We ran PBE+U on orthorhombic Li5MnO4 (lithium manganese oxide) in Aea2, orthorhombic and found that its highest spin moment of any atom is 3.750 μB.

When orthorhombic Gd-Cu-Al compound GdCu6Al6 in Immm, orthorhombic is calculated with PBE+U, the highest spin moment of any atom is 6.940 μB.

We ran rSCAN on monoclinic CdMnTe2 (cadmium manganese telluride) in Cm, monoclinic and found that its highest spin moment of any atom is 4.213 μB.

When Sr2InMnO5 in Ima2 is calculated with DFT-r2SCAN, the highest spin moment of any atom is 3.580 μB.

We ran DFT-HSE06 on EuSi2 in P4132 and found that its highest spin moment of any atom is 6.703 μB.

We ran vdW-DF-C09 on trigonal CdMnSSe in P3m1, trigonal (spins alternating (10-11) planes) and found that its highest spin moment of any atom is 4.351 μB.

We ran DFT-PBEsol on tetragonal Sr2HfRuO6 (strontium hafnium ruthenium oxide) in I4/m, tetragonal (on the lattice of Sr2TiRuO6) (remark: doubtful) and found that its highest spin moment of any atom is 1.009 μB.

We ran DFT-PBEsol on tetragonal IMgPV in P4/mmm, tetragonal and found that its highest spin moment of any atom is 2.571 μB.